Relaxed structures from a DFT study of interstitial C near the interface of Al2O3 on 4H-SiC(0001)

They can include metastable forms and reference structures, such as a clean host or a free molecule. Learned potentials proposed many of the starting structures, and made any amorphous part.

A periodic cell (Al50C76H4O81Si75, charge +1, net moment 1 μB), relaxed in r2SCAN:
286
Lattice="11.0974 0 0 -0.4268 11.0892 0 0.2194 0.2714 24.2736" pbc="T T T"
C 8.164 0.786 0.126
C 10.311 3.07 0.215
C 7.304 3.741 0.213
C 4.271 4.43 0.175
C 6.477 6.65 0.217
C 0.425 8.193 0.217
C 8.666 8.902 0.237
C 5.57 9.622 0.179
C 0.043 0.075 0.297
C 5.164 1.508 0.323
C 3.411 7.505 0.286
C 2.575 10.466 0.298
C 2.201 2.325 0.381
C 1.278 5.224 0.37
C 9.447 5.97 0.427
Si 6.474 0.256 0.808
Si 8.593 2.511 0.79
Si 5.599 3.262 0.842
Si 4.73 6.182 0.761
Si 6.881 8.394 0.783
Si 0.445 1.828 0.879
Si 7.718 5.442 0.902
Si 1.691 7.001 0.875
Si 3.912 9.197 0.907
Si 0.861 9.886 0.892
Si 8.986 10.669 0.851
Si 3.481 1.062 0.989
Si 2.627 4.045 0.999
Si 10.692 4.728 1.048
Si 9.898 7.69 0.988
C 6.463 0.286 2.734
C 8.593 2.512 2.731
C 4.733 6.216 2.71
C 6.901 8.429 2.716
C 3.469 1.049 2.834
C 0.484 1.792 2.779
C 5.598 3.26 2.756
C 2.614 4.017 2.849
C 7.726 5.463 2.793
C 1.745 6.955 2.785
C 9.873 7.697 2.846
C 3.887 9.193 2.786
C 0.909 9.913 2.785
C 9.014 10.653 2.757
C 10.711 4.73 2.884
Si 1.752 0.548 3.419
Si 9.863 1.291 3.393
Si 6.887 2.017 3.37
Si 3.91 2.78 3.437
Si 8.989 4.225 3.435
Si 6.014 4.987 3.393
Si 3.047 5.749 3.42
Si 8.153 7.194 3.411
Si 5.183 7.937 3.364
Si 2.185 8.681 3.416
Si 10.293 9.431 3.421
Si 7.311 10.15 3.383
Si 4.34 10.9 3.42
Si 0.906 3.501 3.458
Si 0.055 6.468 3.462
C 1.764 0.547 5.311
C 9.872 1.29 5.301
C 6.882 2.018 5.287
C 3.906 2.767 5.324
C 0.917 3.501 5.338
C 9.006 4.237 5.33
C 6.023 4.986 5.301
C 3.055 5.733 5.321
C 0.061 6.463 5.342
C 8.159 7.201 5.312
C 5.183 7.938 5.287
C 2.195 8.678 5.314
C 10.301 9.43 5.314
C 7.311 10.15 5.295
C 4.33 10.896 5.314
Si 6.462 0.293 5.928
Si 3.474 1.04 5.933
Si 0.486 1.775 5.935
Si 8.581 2.51 5.93
Si 5.615 3.259 5.929
Si 2.629 4.002 5.943
Si 10.725 4.732 5.944
Si 7.728 5.479 5.938
Si 4.763 6.221 5.943
Si 1.773 6.954 5.945
Si 9.87 7.701 5.931
Si 6.883 8.43 5.933
Si 3.906 9.169 5.934
Si 0.916 9.91 5.932
Si 9.015 10.655 5.926
C 6.456 0.287 7.829
C 3.477 1.041 7.825
C 0.495 1.772 7.821
C 8.58 2.51 7.825
C 5.621 3.262 7.825
C 2.636 3.997 7.833
C 10.734 4.727 7.828
C 7.742 5.485 7.837
C 1.779 6.943 7.83
C 9.878 7.701 7.816
C 6.888 8.431 7.841
C 3.907 9.168 7.843
C 0.925 9.901 7.821
C 9.017 10.655 7.824
C 4.774 6.221 7.853
Si 5.188 1.535 8.447
Si 10.295 2.992 8.431
Si 9.459 5.975 8.441
Si 0.496 8.17 8.44
Si 10.74 11.132 8.432
Si 8.149 0.786 8.459
Si 2.204 2.274 8.456
Si 7.322 3.766 8.463
Si 4.344 4.491 8.465
Si 1.35 5.218 8.457
Si 6.481 6.716 8.507
Si 3.48 7.441 8.472
Si 8.596 8.927 8.453
Si 5.614 9.652 8.486
Si 2.626 10.41 8.461
C 5.186 1.548 10.33
C 10.281 2.972 10.307
C 9.484 5.981 10.314
C 0.51 8.155 10.328
C 10.748 11.118 10.317
C 8.124 0.776 10.375
C 2.208 2.283 10.376
C 7.332 3.784 10.382
C 4.351 4.487 10.371
C 1.355 5.2 10.359
C 3.473 7.431 10.374
C 8.61 8.932 10.356
C 5.608 9.634 10.421
C 2.627 10.421 10.378
C 6.507 6.724 10.469
Si 0.483 1.763 10.91
Si 8.571 2.503 10.917
Si 10.731 4.7 10.922
Si 9.906 7.691 10.939
Si 0.917 9.874 10.929
Si 9.028 10.666 10.907
Si 6.398 0.287 11.019
Si 3.492 1.073 10.977
Si 5.636 3.262 10.963
Si 2.639 4.004 10.977
Si 7.831 5.498 11.028
Si 4.769 6.214 11.001
Si 1.764 6.908 10.974
Si 3.876 9.146 10.981
Si 6.936 8.461 11.055
H 0.471 1.716 12.39
O 10.659 4.597 12.501
H 4.714 6.199 12.493
O 6.118 0.254 12.644
O 8.47 2.486 12.59
O 5.63 3.2 12.636
O 1.81 6.865 12.639
O 9.869 7.803 12.603
O 3.714 9.218 12.635
O 0.844 9.661 12.577
O 9.117 10.72 12.55
O 3.616 1.168 12.667
O 2.771 4.027 12.661
O 8.128 5.537 12.672
O 7.114 8.379 12.787
Al 4.108 10.815 13.457
Al 4.014 2.929 13.632
Al 9.351 4.14 13.605
Al 10.296 9.488 13.574
Al 1.951 8.466 13.711
Al 9.579 1.117 13.757
Al 8.764 6.863 13.782
Al 6.902 2.41 13.871
C 7.381 9.159 13.89
Al 2.497 5.443 13.958
O 10.304 2.7 14.204
O 10.499 11.153 14.386
O 8.684 8.777 14.462
O 7.949 1.023 14.573
O 2.595 10.158 14.582
O 5.208 2.057 14.716
O 7.792 3.813 14.663
O 9.838 5.668 14.7
O 3.898 4.435 14.763
O 2.822 7.107 14.75
O 0.372 8.692 14.762
O 2.042 1.791 14.853
Al 1.093 11.191 14.931
O 1.191 4.622 15.011
Al 0.705 2.883 15.091
O 4.981 10.537 15.089
Al 6.76 10.608 15.076
O 7.599 6.754 15.234
Al 7.642 5.096 15.863
Al 0.012 5.593 15.988
Al 3.747 9.637 16.084
Al 8.013 8.29 16.236
Al 4.904 1.32 16.302
Al 4.381 4.374 16.455
Al 2.794 7.177 16.512
O 10.953 2.421 16.634
Al 0.321 8.636 16.604
O 0.542 10.741 16.617
O 0.929 6.92 16.67
O 7.271 9.92 16.677
O 6.212 4.403 16.817
O 4.482 8.029 16.827
O 2.247 8.91 16.828
O 3.432 11.143 17.025
O 6.422 1.379 17.112
O 4.053 2.754 17.123
O 9.019 5.152 17.103
O 9.619 8.406 17.072
O 3.226 5.547 17.281
Al 0.196 1.009 17.631
O 0.321 4.734 17.651
O 7.234 7.368 17.683
Al 6.823 2.912 17.815
Al 10.066 3.577 17.768
Al 1.877 10.467 17.858
O 8.533 2.781 18.21
Al 5.599 7.828 18.215
Al 8.7 6.514 18.284
O 1.83 1.103 18.403
Al 1.858 5.173 18.424
Al 7.055 10.462 18.473
O 9.541 11.237 18.467
Al 3.279 2.111 18.56
O 0.507 9.115 18.581
O 5.509 9.559 18.804
Al 9.815 9.17 18.954
O 10.705 2.517 19.178
O 2.379 3.561 19.195
O 2.67 9.966 19.326
Al 9.118 1.486 19.431
O 6.112 3.508 19.41
O 9.792 7.313 19.398
O 4.564 1.2 19.507
O 5.349 6.513 19.529
O 8.069 9.37 19.482
O 7.354 0.874 19.569
O 8.168 5.495 19.652
O 1.646 6.446 19.671
Al 4.274 10.488 19.657
Al 1.703 8.439 19.832
Al 6.49 5.171 19.934
Al 1.037 2.82 20.122
Al 5.901 2.065 20.478
O 3.281 8.108 20.65
O 10.111 9.765 20.843
Al 9.418 6.317 20.882
O 1.522 1.357 21.06
Al 4.39 6.91 21.073
O 9.62 1.205 21.211
O 0.658 4.177 21.169
Al 8.445 9.218 21.304
Al 1.495 5.816 21.418
O 4.467 10.313 21.421
Al 11.147 0.256 21.49
O 1.282 9.168 21.515
O 4.423 2.558 21.631
O 3.407 5.465 21.595
O 8.233 7.425 21.624
O 11.007 6.861 21.713
O 7.197 2.359 21.809
O 6.475 5.186 21.763
O 5.688 7.9 21.869
O 9.238 4.721 21.994
Al 2.968 9.335 22.049
O 7.241 10.384 21.952
Al 2.991 1.439 22.136
Al 8.252 0.959 22.383
Al 7.652 3.979 22.517
Al 5.724 9.624 22.481
Al 3.924 4.066 22.62
Al 6.876 6.818 22.557
Al -0.029 8.506 22.562
Al 10.826 4.208 22.721
O 0.357 0.314 23.145
O 3.469 8.041 23.135
O 9.347 9.123 23.079
O 2.746 10.962 23.05
O 2.589 2.821 23.179
O 1.208 5.267 23.21
H 5.361 1.772 23.502
H 9.714 6.285 23.611

A periodic cell (Al50C76H4O81Si75, charge +1, net moment 1 μB), relaxed in r2SCAN:
286
Lattice="11.0974 0 0 -0.4268 11.0892 0 0.2194 0.2714 24.2736" pbc="T T T"
C 8.163 0.78 0.123
C 10.313 3.062 0.214
C 7.303 3.732 0.207
C 4.267 4.423 0.173
C 6.474 6.64 0.22
C 0.425 8.186 0.214
C 5.573 9.613 0.18
C 0.042 0.07 0.297
C 5.161 1.5 0.315
C 3.417 7.497 0.274
C 8.665 8.893 0.257
C 2.573 10.458 0.285
C 2.197 2.319 0.384
C 1.28 5.216 0.373
C 9.447 5.961 0.423
Si 6.471 0.249 0.804
Si 8.594 2.505 0.786
Si 5.596 3.254 0.835
Si 4.728 6.174 0.76
Si 6.878 8.384 0.789
Si 0.443 1.822 0.883
Si 7.718 5.433 0.899
Si 1.693 6.996 0.865
Si 3.911 9.191 0.898
Si 0.86 9.879 0.885
Si 8.985 10.665 0.853
Si 3.478 1.055 0.982
Si 2.625 4.038 1.004
Si 10.692 4.721 1.045
Si 9.9 7.68 0.989
C 6.459 0.283 2.727
C 8.59 2.508 2.725
C 5.594 3.256 2.747
C 4.727 6.212 2.705
C 6.896 8.424 2.715
C 3.463 1.044 2.827
C 0.48 1.789 2.78
C 2.609 4.011 2.85
C 7.723 5.458 2.788
C 1.742 6.952 2.776
C 9.87 7.691 2.844
C 3.881 9.19 2.776
C 0.904 9.911 2.778
C 9.011 10.652 2.756
C 10.708 4.726 2.879
Si 1.747 0.545 3.415
Si 9.858 1.288 3.392
Si 6.883 2.015 3.362
Si 3.905 2.776 3.432
Si 8.987 4.221 3.429
Si 6.009 4.983 3.384
Si 3.04 5.746 3.414
Si 8.15 7.19 3.405
Si 5.176 7.934 3.356
Si 2.178 8.678 3.408
Si 10.289 9.427 3.416
Si 7.306 10.148 3.377
Si 4.334 10.897 3.411
Si 0.901 3.497 3.458
Si 0.051 6.463 3.457
C 1.755 0.546 5.307
C 9.864 1.29 5.298
C 6.877 2.02 5.277
C 3.899 2.768 5.318
C 0.908 3.499 5.336
C 9.001 4.235 5.32
C 6.016 4.986 5.289
C 3.043 5.732 5.312
C 0.052 6.462 5.336
C 8.152 7.201 5.304
C 5.172 7.939 5.275
C 2.183 8.678 5.304
C 10.293 9.429 5.308
C 7.304 10.151 5.286
C 4.321 10.897 5.303
Si 6.454 0.297 5.913
Si 3.465 1.041 5.925
Si 0.477 1.773 5.936
Si 8.575 2.511 5.924
Si 5.609 3.261 5.919
Si 2.619 4 5.936
Si 10.716 4.731 5.941
Si 7.723 5.477 5.923
Si 4.75 6.22 5.925
Si 1.761 6.955 5.938
Si 9.863 7.701 5.925
Si 6.873 8.431 5.919
Si 3.892 9.171 5.918
Si 0.905 9.911 5.928
Si 9.007 10.655 5.919
C 6.445 0.296 7.809
C 3.466 1.045 7.814
C 0.484 1.772 7.824
C 8.572 2.513 7.817
C 5.615 3.268 7.814
C 2.621 3.997 7.826
C 10.722 4.73 7.825
C 7.738 5.485 7.815
C 4.756 6.222 7.827
C 1.763 6.947 7.822
C 9.867 7.705 7.81
C 6.872 8.434 7.826
C 3.886 9.174 7.822
C 0.909 9.906 7.817
C 9.006 10.656 7.815
Si 8.141 0.789 8.446
Si 5.175 1.542 8.432
Si 10.285 2.995 8.432
Si 4.33 4.493 8.444
Si 9.448 5.981 8.438
Si 3.464 7.445 8.45
Si 0.483 8.178 8.443
Si 8.586 8.931 8.437
Si 5.587 9.667 8.448
Si 10.723 11.133 8.439
Si 2.194 2.273 8.457
Si 7.318 3.772 8.455
Si 1.337 5.221 8.451
Si 6.465 6.702 8.463
Si 2.608 10.42 8.451
C 5.177 1.56 10.311
C 10.271 2.979 10.311
C 4.334 4.492 10.345
C 9.475 5.994 10.31
C 3.455 7.436 10.348
C 0.494 8.17 10.335
C 8.581 8.934 10.347
C 10.72 11.119 10.33
C 8.117 0.783 10.352
C 2.199 2.279 10.38
C 7.333 3.801 10.376
C 1.342 5.206 10.352
C 6.483 6.702 10.399
C 5.567 9.66 10.377
C 2.604 10.437 10.36
Si 0.47 1.766 10.916
Si 8.56 2.507 10.912
Si 5.633 3.277 10.926
Si 10.717 4.712 10.919
Si 6.872 8.444 10.877
Si 3.838 9.158 10.943
Si 8.998 10.668 10.933
Si 6.399 0.312 10.99
Si 3.494 1.074 10.995
Si 2.626 4.006 10.96
Si 7.83 5.522 11.044
Si 4.75 6.217 10.962
Si 1.749 6.916 10.969
Si 9.89 7.703 10.952
Si 0.901 9.89 10.951
H 0.459 1.722 12.396
O 10.654 4.624 12.499
H 4.727 6.216 12.456
O 6.174 0.323 12.619
O 8.442 2.462 12.583
O 5.64 3.244 12.596
O 2.776 4.033 12.641
O 1.817 6.875 12.633
O 9.855 7.847 12.604
O 3.658 9.224 12.594
O 0.858 9.708 12.598
O 9.043 10.72 12.576
O 3.669 1.162 12.676
O 8.124 5.628 12.684
O 6.941 8.356 12.666
Al 4.261 10.759 13.485
Al 4.054 2.965 13.572
Al 9.37 4.21 13.636
C 6.256 8.894 13.569
Al 2.032 8.505 13.68
Al 10.213 9.474 13.672
Al 9.561 1.119 13.763
Al 6.917 2.449 13.809
Al 2.494 5.446 13.946
Al 8.771 6.996 13.881
O 10.293 2.718 14.198
O 10.458 11.169 14.415
O 7.957 1.074 14.625
O 7.792 3.848 14.641
O 2.741 10.141 14.618
O 5.222 2.144 14.691
O 3.898 4.45 14.738
O 9.85 5.703 14.725
O 2.848 7.106 14.734
O 8.903 8.7 14.654
O 0.518 8.864 14.794
O 2.013 1.672 14.914
Al 1.075 11.039 14.908
O 1.204 4.58 14.996
Al 0.705 2.819 15.091
O 7.55 6.773 15.261
O 5.039 10.736 15.265
Al 6.69 11.254 15.825
Al 7.631 5.123 15.854
Al 0.054 5.584 15.966
Al 3.78 9.679 16.142
Al 4.759 1.343 16.205
Al 8.087 8.371 16.209
Al 4.373 4.392 16.429
Al 2.814 7.201 16.494
O 10.932 2.41 16.649
O 0.943 6.941 16.621
Al 0.337 8.655 16.626
O 0.531 10.69 16.651
O 6.197 4.403 16.803
O 4.517 8.057 16.823
O 6.4 1.408 16.948
O 2.288 8.916 16.893
O 7.362 10.016 16.863
O 4.052 2.768 17.114
O 8.987 5.139 17.119
O 3.393 11.186 17.095
O 9.652 8.401 17.191
O 3.23 5.564 17.267
Al 0.178 0.967 17.589
O 0.323 4.748 17.628
O 7.267 7.43 17.697
Al 6.801 2.933 17.778
Al 10.041 3.596 17.758
Al 1.859 10.464 17.914
O 8.503 2.73 18.128
Al 5.617 7.809 18.212
Al 8.719 6.535 18.278
O 1.779 1.12 18.42
Al 1.864 5.174 18.416
Al 3.266 2.087 18.539
O 9.568 11.25 18.525
O 0.554 9.095 18.633
Al 7.14 10.339 18.679
O 5.54 9.523 18.866
Al 9.881 9.07 19.022
O 10.627 2.619 19.226
O 2.377 3.554 19.17
Al 9.12 1.505 19.419
O 6.122 3.487 19.391
O 9.851 7.24 19.43
O 2.666 10.026 19.395
O 7.367 0.839 19.54
O 4.586 1.205 19.489
O 5.366 6.483 19.512
O 8.173 5.492 19.645
O 8.156 9.275 19.608
O 1.682 6.445 19.679
Al 4.295 10.487 19.677
Al 1.768 8.417 19.841
Al 6.506 5.154 19.925
Al 1.023 2.82 20.091
Al 5.865 2.08 20.496
O 3.38 8.136 20.593
Al 9.434 6.263 20.897
O 10.179 9.718 20.923
O 1.501 1.362 21.052
Al 4.424 6.898 21.061
O 9.605 1.184 21.209
O 0.692 4.168 21.172
Al 1.503 5.807 21.424
Al 8.503 9.173 21.408
O 4.509 10.332 21.439
Al 11.135 0.268 21.494
O 1.348 9.063 21.528
O 4.399 2.561 21.623
O 3.419 5.474 21.596
O 11.014 6.822 21.74
O 8.278 7.374 21.68
O 7.183 2.338 21.799
O 6.483 5.161 21.756
O 5.729 7.883 21.857
O 9.251 4.67 21.985
Al 3.013 9.332 22.034
O 7.266 10.358 21.966
Al 2.961 1.437 22.135
Al 8.246 0.943 22.384
Al 7.658 3.955 22.514
Al -0.008 8.489 22.548
Al 5.747 9.601 22.488
Al 3.907 4.067 22.623
Al 6.888 6.787 22.566
Al 10.848 4.185 22.718
O 2.74 10.954 23.034
O 0.37 0.331 23.146
O 3.513 8.039 23.119
O 9.359 9.117 23.11
O 2.58 2.815 23.182
O 1.233 5.241 23.215
H 5.354 1.76 23.495
H 9.718 6.278 23.608

A periodic cell (Al50C76H4O81Si75, charge +1, net moment 1 μB), relaxed in r2SCAN:
286
Lattice="11.0974 0 0 -0.4268 11.0892 0 0.2194 0.2714 24.2736" pbc="T T T"
C 8.164 0.778 0.123
C 10.314 3.056 0.213
C 7.303 3.729 0.211
C 4.269 4.419 0.172
C 6.471 6.637 0.223
C 0.426 8.184 0.214
C 5.573 9.61 0.179
C 0.043 0.068 0.296
C 5.162 1.496 0.312
C 3.415 7.49 0.272
C 8.667 8.893 0.255
C 2.573 10.455 0.289
C 2.201 2.315 0.375
C 1.278 5.212 0.365
C 9.446 5.96 0.423
Si 6.472 0.246 0.803
Si 8.594 2.501 0.787
Si 5.597 3.251 0.837
Si 4.727 6.169 0.762
Si 6.879 8.381 0.786
Si 0.446 1.819 0.88
Si 7.718 5.431 0.899
Si 1.692 6.99 0.864
Si 3.911 9.185 0.897
Si 0.86 9.877 0.887
Si 8.986 10.663 0.854
Si 3.48 1.052 0.981
Si 2.626 4.034 0.996
Si 10.691 4.718 1.042
Si 9.9 7.678 0.989
C 6.459 0.278 2.724
C 8.591 2.503 2.723
C 5.593 3.25 2.746
C 4.726 6.207 2.704
C 6.897 8.42 2.711
C 3.464 1.039 2.825
C 0.482 1.784 2.776
C 2.608 4.007 2.843
C 7.723 5.453 2.787
C 1.741 6.947 2.772
C 9.871 7.687 2.842
C 3.88 9.184 2.773
C 0.904 9.905 2.779
C 9.012 10.647 2.754
C 10.708 4.721 2.876
Si 1.747 0.539 3.415
Si 9.86 1.283 3.389
Si 6.883 2.009 3.361
Si 3.904 2.771 3.429
Si 8.988 4.216 3.426
Si 6.009 4.977 3.382
Si 3.038 5.74 3.411
Si 8.15 7.185 3.403
Si 5.177 7.929 3.354
Si 2.178 8.671 3.407
Si 10.289 9.422 3.416
Si 7.306 10.143 3.374
Si 4.335 10.891 3.409
Si 0.901 3.493 3.454
Si 0.051 6.458 3.455
C 1.755 0.538 5.306
C 9.866 1.283 5.292
C 6.877 2.011 5.274
C 3.896 2.76 5.314
C 0.907 3.494 5.331
C 9.002 4.228 5.316
C 6.014 4.979 5.285
C 3.039 5.726 5.307
C 0.052 6.455 5.335
C 8.152 7.194 5.299
C 5.173 7.932 5.27
C 2.185 8.67 5.304
C 10.294 9.422 5.306
C 7.304 10.145 5.28
C 4.322 10.889 5.301
Si 6.455 0.287 5.913
Si 3.466 1.032 5.923
Si 0.477 1.768 5.93
Si 8.577 2.503 5.919
Si 5.606 3.252 5.912
Si 2.616 3.995 5.932
Si 10.716 4.725 5.939
Si 7.723 5.469 5.917
Si 4.746 6.214 5.919
Si 1.761 6.948 5.941
Si 9.861 7.694 5.922
Si 6.874 8.426 5.915
Si 3.896 9.162 5.92
Si 0.907 9.9 5.927
Si 9.007 10.648 5.915
C 6.447 0.282 7.809
C 3.466 1.034 7.811
C 0.484 1.768 7.817
C 8.577 2.502 7.812
C 5.61 3.255 7.803
C 2.618 3.992 7.821
C 10.72 4.725 7.826
C 7.735 5.474 7.804
C 4.748 6.214 7.815
C 1.762 6.94 7.829
C 9.864 7.697 7.804
C 6.873 8.426 7.813
C 3.893 9.164 7.824
C 0.913 9.891 7.818
C 9.007 10.648 7.808
Si 8.141 0.778 8.441
Si 5.178 1.528 8.427
Si 2.196 2.268 8.445
Si 10.287 2.992 8.433
Si 7.314 3.756 8.433
Si 4.329 4.485 8.435
Si 9.443 5.977 8.432
Si 6.458 6.699 8.447
Si 0.473 8.162 8.445
Si 8.579 8.921 8.438
Si 10.728 11.125 8.421
Si 1.335 5.214 8.455
Si 3.466 7.441 8.456
Si 5.599 9.649 8.466
Si 2.616 10.404 8.451
C 5.179 1.54 10.306
C 10.278 2.982 10.321
C 7.325 3.767 10.343
C 4.332 4.479 10.333
C 9.457 5.993 10.311
C 6.47 6.689 10.345
C 8.576 8.931 10.333
C 10.736 11.112 10.304
C 8.121 0.773 10.352
C 2.203 2.277 10.363
C 1.337 5.2 10.363
C 3.457 7.436 10.363
C 0.478 8.147 10.35
C 5.59 9.637 10.391
C 2.617 10.418 10.367
Si 0.482 1.757 10.898
Si 8.565 2.496 10.9
Si 5.626 3.259 10.913
Si 10.704 4.724 10.935
Si 4.762 6.205 10.947
Si 0.912 9.874 10.913
Si 9.011 10.659 10.892
Si 6.402 0.284 10.999
Si 3.491 1.069 10.971
Si 2.63 4.001 10.955
Si 7.782 5.489 10.957
Si 1.756 6.909 10.974
Si 9.854 7.712 10.964
Si 6.881 8.406 10.999
Si 3.875 9.153 10.976
H 0.503 1.699 12.373
H 4.739 6.183 12.441
O 10.603 4.714 12.521
O 9.158 10.754 12.533
O 6.155 0.315 12.627
O 8.468 2.461 12.572
O 5.64 3.231 12.583
O 2.786 4.039 12.638
O 7.996 5.576 12.611
O 1.835 6.875 12.643
O 6.957 8.204 12.624
O 3.731 9.254 12.637
O 0.865 9.652 12.566
O 3.633 1.174 12.658
O 9.7 7.898 12.665
Al 8.133 7.164 13.405
Al 4.195 10.849 13.463
Al 4.054 2.986 13.576
Al 10.356 9.529 13.552
Al 9.615 1.133 13.73
Al 9.396 4.133 13.654
Al 2 8.493 13.704
Al 6.921 2.452 13.802
Al 2.554 5.476 13.932
O 10.388 2.684 14.124
C 7.574 9.826 14.304
O 10.564 11.185 14.36
O 7.776 3.853 14.593
O 2.635 10.169 14.603
O 8.027 1.146 14.657
O 5.209 2.104 14.661
O 3.954 4.483 14.724
O 2.863 7.143 14.746
O 8.658 9.265 14.668
O 0.394 8.72 14.764
O 2.092 1.794 14.927
O 1.274 4.625 14.974
O 9.78 5.298 15.019
Al 1.131 11.201 14.956
Al 0.739 2.888 15.084
O 7.78 6.96 15.178
O 4.99 10.67 15.19
Al 7.992 5.194 15.747
Al 6.691 11.133 15.708
Al 0.133 5.546 16
Al 3.747 9.689 16.108
Al 4.792 1.361 16.213
Al 4.47 4.426 16.413
Al 8.065 8.419 16.36
Al 2.827 7.205 16.507
O 10.941 2.43 16.617
Al 0.347 8.653 16.609
O 0.548 10.748 16.637
O 6.277 4.44 16.75
O 0.964 6.935 16.657
O 4.508 8.078 16.836
O 6.438 1.38 16.891
O 2.268 8.932 16.859
O 7.312 10.021 16.966
O 4.111 2.796 17.116
O 9.667 8.505 17.13
O 3.396 11.197 17.062
O 8.942 5.135 17.304
O 3.27 5.573 17.265
Al 0.196 1.024 17.625
O 0.369 4.721 17.638
Al 6.841 2.957 17.689
O 7.244 7.417 17.701
Al 10.052 3.602 17.76
Al 1.861 10.487 17.9
O 8.53 2.696 18.128
Al 5.582 7.808 18.241
O 1.819 1.152 18.413
Al 1.905 5.18 18.421
Al 8.631 6.495 18.39
Al 3.31 2.118 18.537
O 9.614 11.23 18.547
O 0.548 9.101 18.615
Al 7.076 10.353 18.731
O 5.508 9.502 18.923
Al 9.871 9.143 19.009
O 10.678 2.572 19.184
O 2.416 3.57 19.187
O 6.138 3.475 19.35
Al 9.131 1.489 19.417
O 9.802 7.278 19.427
O 2.651 10.027 19.378
O 4.599 1.194 19.479
O 5.341 6.48 19.529
O 7.354 0.853 19.574
O 8.138 9.296 19.614
O 1.684 6.449 19.68
Al 4.267 10.483 19.701
O 8.119 5.513 19.763
Al 1.75 8.428 19.841
Al 6.453 5.126 19.949
Al 1.054 2.817 20.085
Al 5.911 2.063 20.457
O 3.365 8.149 20.599
Al 9.428 6.294 20.931
O 10.173 9.738 20.912
O 1.519 1.36 21.052
Al 4.401 6.911 21.088
O 9.615 1.2 21.205
O 0.678 4.163 21.159
Al 1.498 5.801 21.422
Al 8.504 9.188 21.413
Al 11.146 0.276 21.493
O 1.337 9.089 21.527
O 4.493 10.34 21.457
O 4.421 2.558 21.607
O 3.411 5.471 21.599
O 11.018 6.841 21.73
O 8.271 7.397 21.712
O 7.198 2.352 21.795
O 6.438 5.152 21.783
O 5.72 7.893 21.86
O 9.251 4.687 22.005
O 7.265 10.373 21.967
Al 2.987 1.438 22.129
Al 3.001 9.334 22.051
Al 8.255 0.957 22.385
Al 7.654 3.964 22.52
Al 5.748 9.611 22.49
Al 3.932 4.063 22.615
Al 6.872 6.79 22.571
Al -0.006 8.501 22.556
Al 10.845 4.173 22.716
O 2.731 10.955 23.04
O 0.364 0.335 23.146
O 3.498 8.019 23.113
O 9.369 9.137 23.109
O 2.597 2.814 23.174
O 1.219 5.24 23.207
H 5.358 1.759 23.491
H 9.717 6.275 23.609
